At the r²SCAN+rVV10 level, polar orthorhombic (Pca21) HfO2 with Ca on 3.12% of the cation sites, compensating vacancies on 1.56% of the O sites and uncompensated vacancies on 1.56% of the O sites (stress-free, one quasi-random Hf31CaO62 cell) shows a Q_Bader(Ca), mean of 1.58 e, a Q_Bader(Hf), mean of 2.69 e and a Q_Bader(O), mean of -1.37 e.
According to r²SCAN+rVV10, monoclinic (P21/c) ZrO2 with Ca on 3.12% of the cation sites and compensating vacancies on 1.56% of the O sites (stress-free, one quasi-random Zr31CaO63 cell) has a Q_Bader(Ca), mean of 1.57 e, a Q_Bader(Zr), mean of 2.68 e and a Q_Bader(O), mean of -1.34 e.
According to r²SCAN+rVV10, polar o-ZrO2 with 9.38% of the cations replaced by Ca and 4.69% of the O sites left vacant as compensation (relaxed lattice parameters and positions (zero stress), one Zr29Ca3O61 SQS, no configurational averaging) (remark: the polar phase is strongly distorted) has a Q_Bader(Ca), mean of 1.59 e, a Q_Bader(Zr), mean of 2.68 e and a Q_Bader(O), mean of -1.35 e.
At the r²SCAN+rVV10 level, polar o-HfO2 with 3.12% of the cations replaced by Ca and 1.56% of the O sites left vacant as compensation ((001) film, εxx = εyy = -2%, single SQS cell (Hf31CaO63)) shows a Q_Bader(Ca), mean of 1.57 e, a Q_Bader(Hf), mean of 2.72 e and a Q_Bader(O), mean of -1.36 e.
According to r²SCAN+rVV10, polar o-ZrO2 with 3.12% of the cations replaced by Ca and 1.56% of the O sites left vacant as compensation (in-plane cell vectors of the polar phase's (001) plane scaled by -3% biaxial strain, own orientation of lowest energy, one special quasi-random Zr31CaO63 cell) has a Q_Bader(Ca), mean of 1.57 e, a Q_Bader(Zr), mean of 2.68 e and a Q_Bader(O), mean of -1.34 e.
At the r²SCAN+rVV10 level, polar orthorhombic (Pca21) Hf0.5Zr0.5O2 with Ca on 3.12% of the cation sites and compensating vacancies on 1.56% of the O sites (clamped to the polar phase's (111) plane at -2% biaxial strain, in its own lowest orientation, one quasi-random Zr16Hf15CaO63 cell) shows a Q_Bader(Ca), mean of 1.57 e, a Q_Bader(Hf), mean of 2.72 e, a Q_Bader(Zr), mean of 2.68 e and a Q_Bader(O), mean of -1.35 e.
At the r²SCAN+rVV10 level, Pca2₁ HfO2 with Ca on 6.25% and Mo on 6.25% of the cation sites (relaxed lattice parameters and positions (zero stress), one Hf28Ca2Mo2O64 SQS, no configurational averaging) shows a Q_Bader(Ca), mean of 1.58 e, a Q_Bader(Hf), mean of 2.73 e, a Q_Bader(Mo), mean of 2.85 e and a Q_Bader(O), mean of -1.33 e.
At the r²SCAN+rVV10 level, polar orthorhombic (Pca2_1) Hf0.5Zr0.5O2, Ca on 3.12% of cation sites, compensating O vacancies on 1.56% of O sites, uncompensated O vacancies on 3.12% of O sites (relaxed lattice parameters and positions (zero stress), one Zr16Hf15CaO61 SQS, no configurational averaging) shows a Q_Bader(Ca), mean of 1.58 e, a Q_Bader(Hf), mean of 2.70 e, a Q_Bader(Zr), mean of 2.56 e and a Q_Bader(O), mean of -1.36 e.